DFT results

Q: What does HSE06 on r2SCAN geometries give for a Zn atom (neighbours O at 1.90, 1.92 and 2.05 Å; nearest metal Zn at 2.88 Å; 2.09 Å from the defect) at an O vacancy with one H 4.0 Å away (charge 0; as H on metal; the missing O was bonded to 2 In and 2 Zn; the metals nearest to the vacant site are Ga at 1.8 Å, In at 2.0 Å, Zn at 2.1 Å, Zn at 2.8 Å and Zn at 3.3 Å) in amorphous In-Ga-Zn oxide (In:Ga:Zn = 1:1:2) (remark: not checked against measurements; a learned potential made the glass; the isotropic part lacks core polarization; this form is never the stable one in HSE06)?
A: The isotropic ⁶⁷Zn hyperfine coupling constant is 31.8 MHz, the ⁶⁷Zn hyperfine coupling Axx (smallest-magnitude principal value) is 24.3 MHz, the intermediate-magnitude principal value of the ⁶⁷Zn hyperfine tensor is 28.4 MHz and the ⁶⁷Zn hyperfine coupling Azz (largest-magnitude principal value) is 42.6 MHz.

Q: What does r2SCAN give for a Zn atom (neighbours O at 1.90, 1.98 and 2.03 Å; H at 1.67 Å; nearest metal Ga at 2.98 Å; 1.67 Å from the defect) at an O vacancy holding one H (charge 0; as H on metal; the missing O was bonded to 1 Ga and 3 Zn; nearest metals Zn at 1.8 Å, Zn at 1.9 Å, Ga at 1.9 Å, Ga at 2.9 Å and Zn at 3.0 Å) in Ga-Zn-O in the amorphous phase (Ga:Zn at. ratio 1:1) (remark: not checked against measurements; a learned potential made the glass; it may ionize in a larger cell; the isotropic part lacks core polarization; this form is never the stable one in HSE06)?
A: The isotropic ⁶⁷Zn hyperfine coupling constant is 9.6 MHz, the ⁶⁷Zn hyperfine coupling Axx (smallest-magnitude principal value) is 5.8 MHz, the intermediate-magnitude principal value of the ⁶⁷Zn hyperfine tensor is 7.9 MHz and the ⁶⁷Zn hyperfine coupling Azz (largest-magnitude principal value) is 15.2 MHz.

Task: estimate the HSE06 on r2SCAN geometries result for a Zn atom (neighbours O at 1.94, 1.94, 1.94 and 2.11 Å; nearest metal Zn at 2.86 Å; 7.27 Å from the defect) at an O vacancy holding one H (charge 0; as H on metal; the missing O was bonded to 1 Ga and 2 Zn; nearest metals Zn at 1.8 Å, Zn at 2.1 Å, Zn at 2.7 Å, Ga at 2.7 Å and Zn at 2.8 Å) in Ga-Zn-O in the amorphous phase (Ga:Zn at. ratio 1:5) (remark: not checked against measurements; a learned potential made the glass; the isotropic part lacks core polarization; this form is never the stable one in HSE06).
Answer: isotropic ⁶⁷Zn hyperfine coupling constant 8.2 MHz, ⁶⁷Zn hyperfine coupling Axx (smallest-magnitude principal value) 7.4 MHz, intermediate-magnitude principal value of the ⁶⁷Zn hyperfine tensor 7.6 MHz and ⁶⁷Zn hyperfine coupling Azz (largest-magnitude principal value) 9.7 MHz

Q: What does LAK on r2SCAN geometries give for a Zn atom (neighbours O at 1.88, 1.93 and 1.98 Å; nearest metal Ga at 2.66 Å; 4.66 Å from the defect) with the most spin in its sphere at an O vacancy holding one H (charge 0; as H on metal; the missing O was bonded to 2 Ga and 1 Zn; nearest metals Ga at 1.7 Å, Zn at 2.0 Å, Ga at 2.3 Å, Zn at 3.2 Å and Ga at 3.3 Å) in a-In–Ga–Zn–O with cation ratio In:Ga:Zn = 1:3:6 (remark: not checked against measurements; a learned potential made the glass; the isotropic part lacks core polarization; this form is never the stable one in HSE06)?
A: The isotropic ⁶⁷Zn hyperfine coupling constant is 310 MHz, the ⁶⁷Zn hyperfine coupling Axx (smallest-magnitude principal value) is 296 MHz, the intermediate-magnitude principal value of the ⁶⁷Zn hyperfine tensor is 297 MHz and the ⁶⁷Zn hyperfine coupling Azz (largest-magnitude principal value) is 339 MHz.